Calculated properties

SiGe in No. 216, silicon recoil atom, PKA bonded to 4 Ge, 144-atom supercell, T = 0 K, recoil about 3° off [110] and 38° from the direction to a bonded neighbor, impact parameter 0.2 Å with the Si atom 3.9 Å ahead
functional: r2SCAN molecular dynamics
greatest distance of the primary recoil atom from its original site for an initial kinetic energy of 18.8 eV: 5.53 Å
greatest distance of the primary recoil atom from its original site for an initial kinetic energy of 20.6 eV: 7.39 Å

Si in Fd-3m, recoiling Si atom, bonded to 4 Si, 144-atom cell at 0 K, kicked about 3° off [221], 19° from pointing at a bonded neighbour, on a line that passes 0.8 Å from the Si atom 2.2 Å ahead
functional: r2SCAN molecular dynamics
greatest distance of the primary recoil atom from its original site for an initial kinetic energy of 17.2 eV: 2.50 Å

HfO2, oxygen recoil atom, monoclinic baddeleyite structure, axes a < b < c, β = 99°, bonded to 4 Hf, 192-atom cell at 0 K, kicked along [1 0.07 0.37], 61° from pointing at a bonded neighbour, on a line that passes 0.9 Å from the O atom 2.8 Å ahead
functional: r2SCAN molecular dynamics
greatest distance of the primary recoil atom from its original site for an initial kinetic energy of 11.9 eV: 1.71 Å
greatest distance of the primary recoil atom from its original site for an initial kinetic energy of 14.3 eV: 1.93 Å
greatest distance of the primary recoil atom from its original site for an initial kinetic energy of 17.2 eV: 2.23 Å
greatest distance of the primary recoil atom from its original site for an initial kinetic energy of 20.6 eV: 2.51 Å
greatest distance of the primary recoil atom from its original site for an initial kinetic energy of 24.8 eV: 2.72 Å
greatest distance of the primary recoil atom from its original site for an initial kinetic energy of 27.1 eV: 3.72 Å